Computed values

At the PBEsol on HSE06 geometries level, the (F_{C}–V_{Si}) defect complex in 4H-SiC in P63mc, No. 186 (4H host, C-sublattice h site and Si-sublattice k site, 0 charge state, spin-1/2, near-C1 symmetry) shows a net spin on all the C atoms of 0.93 electrons, a net spin on all the F atoms of 0.00 electrons and a net spin on all the Si atoms of 0.07 electrons.
According to DD-PBE0 on HSE06 geometries, Cl_{C} in diamond (C) (charge +1, spin 1, about C2v symmetry) has a net spin on all the C atoms of 1.71 electrons and a net spin on all the Cl atoms of 0.29 electrons.